DFT results

RuPt5 (space group P4/mmm) was studied in rev-vdW-DF2, where its computed band gap equals 0.00 eV. A two-dimensional crystal of TaPt2S3Se3 (space group Cm) (1L) was studied in SCAN+rVV10, where its mean density of states in a window of roughly ±0.2 eV centred on EF equals 0.339 states/eV per atom. Ti2CuAl (space group P3m1) was studied in BEEF-vdW, where its mean density of states in a window of roughly ±0.4 eV centred on EF equals 0.949 states/eV per atom. PdCuGaO4 (space group Imma) was studied in vdW-DF, where its computed highest occupied to lowest unoccupied eigenvalue gap equals 0.199 eV. The (11-20) facet of TiIrPt (space group P6_3/mmc) (d_slab = 8.7 Å) was studied in PBEsol, where its γ_surf equals 2.16 J m-2. A neutral In antisite on the Ga site in In3GaP4 (space group Pmm2) (32-atom supercell, referenced to the pure elements) was studied in PET-OMat-S+D3(BJ) (machine-learned potential), where its ΔEf equals 0.37 eV. Within LDA, the neutral Cu interstitial in InGa5Al2N8 (space group P3m1) (supercell of 48 atoms) (remark: doubtful) is found to have a M_tot per cell of 0.000 Bohr magnetons and a maximum local spin moment of 0.000 Bohr magnetons. SrYAgSTe2 (space group Cmcm) was studied in r2SCAN+D3(BJ) (remark: doubtful: it includes the strain energy of another functional's geometry), where its enthalpy of formation equals -1.60 eV/atom.